DFT results

GGA-PBEsol gives Ac1 K1 Pb2 Se4 (I4/mmm) a hole effective mass (harmonic mean over directions) of 0.165 m_0, a G_VRH of 23.81 GPa, a Young's modulus (Voigt–Reuss–Hill average) of 61.13 GPa, a c11 of 120.7 GPa and a c12 of 13.49 GPa.
r²SCAN gives Ba2 Hf1 Se4 (I4/mmm) a hole effective mass (harmonic mean over directions) of 0.766 m_0.